{"formula": "LaMo2Si2C", "sg": "P4/mmm", "xc": "PBEsol", "compression modulus [GPa]": 180}
{"formula": "Ti3Nb3Ir2", "sg": "R32", "xc": "MACE-MPA-0 (machine-learned potential)", "compression modulus [GPa]": 184}
{"formula": "Sr3InO", "sg": "Pm-3m", "xc": "SevenNet-0 (machine-learned potential)", "compression modulus [GPa]": 48}
{"formula": "In2Ga2TeSeS2", "sg": "Cm", "xc": "HSE06+D3(BJ)", "compression modulus [GPa]": 33}
{"formula": "Ba2MgCu", "sg": "R3m", "xc": "MACE-MPA-0 (machine-learned potential)", "compression modulus [GPa]": 10}
{"formula": "Cs2LiWF6", "sg": "Fm-3m", "xc": "PBEsol", "compression modulus [GPa]": 42}
{"formula": "Zn3Se2Te", "sg": "Pmm2", "xc": "Stillinger-Weber (force field)", "compression modulus [GPa]": 74}
{"formula": "WSi5C6", "sg": "C222", "xc": "GFN1-xTB (tight binding)", "compression modulus [GPa]": 192}
{"formula": "Al3NP2", "sg": "Imm2", "xc": "PBEsol", "compression modulus [GPa]": 110}
{"formula": "MgCu2Se2", "sg": "P-3m1", "xc": "PBEsol", "compression modulus [GPa]": 78}
{"formula": "MgTi3N", "sg": "Pm-3m", "xc": "PBEsol", "compression modulus [GPa]": 150}
{"formula": "KNaTl2O2", "sg": "Cm", "xc": "HSE06", "compression modulus [GPa]": 20}
{"formula": "Cd4Hg2S3Se3", "sg": "Cm", "xc": "PBEsol", "compression modulus [GPa]": 56}
{"formula": "VIr3", "sg": "Pm-3m", "xc": "PBEsol", "compression modulus [GPa]": 357}
{"formula": "Ti2MoGa2", "sg": "C2/m", "xc": "HSE06", "remark": "doubtful: it relaxed to a cell whose proportions differ from the given one's by over 8%", "compression modulus [GPa]": 146}
{"formula": "TiPd7", "sg": "Fm-3m", "xc": "HSE06", "compression modulus [GPa]": 184}